{"formula": "amorphous SiO2 with 4.1 OH per nm²", "case": "band of the rock of CH3 bonded to Si (the 2nd highest in wavenumber of 3 such; one mode per cell) at the reacting site after the step O-H* + SiMe3Cl → O-SiMe2Cl* + CH4, 1.5 nm² cell", "xc": "DFT-PBEsol", "remark": "not checked against measurements; one small patch, and a learned potential made the glass; the product may have lower forms", "IR intensity per cell with the field normal to the surface [km/mol]": 0.2}
{"formula": "β-Si3N4(0001) (NH2: 6.0 nm⁻², NH: 6.0 nm⁻²)", "case": "band of the rock of NH2 bonded to Si (mixed with the bend of NH bonded to two Si; 7 modes per cell) at the reacting site before the step N-MoF5* + NH3 → N-MoF4(NH2)* + HF (earlier: MoF6 binds at N-H and loses F as HF; one surface proton had also moved), cell covering 1.5 square nanometres", "xc": "DFT-PBEsol", "remark": "not checked against measurements; less sure, as it couples to atoms that were held; rough, from few k-points", "IR intensity per cell summed over both in-plane directions [km/mol]": 730}
{"formula": "otherwise Cl-terminated Si(001)-2×1", "case": "band of the Si-Cl stretch of Cl bonded to Si (one mode per cell) at the reacting site after the step AsCl3(g) → AsCl2* + Cl* (at the two atoms of one dimer (bare Si and bare Si)), cell covering 2.4 square nanometres", "xc": "DFT-PBEsol", "remark": "not checked against measurements; the product may have lower forms", "IR intensity per cell with the field normal to the surface [km/mol]": 7.4}